Simulation summary

Within DFT-r2SCAN, Cu2NiSn3S8 in No. 166 is found to have a mean Bader charge (Cu) of 0.59 e, a mean Bader charge (Ni) of 0.88 e, a mean Bader charge (Sn) of 1.67 e and a mean Bader charge (S) of -0.88 e.
Within r²SCAN+rVV10, K2NaAlAs2 in No. 72 is found to have a mean Bader basin volume (K) of 23.7 Å³, a mean Bader basin volume (Na) of 9.8 Å³, a mean Bader basin volume (Al) of 8.1 Å³ and a mean Bader basin volume (As) of 47.2 Å³.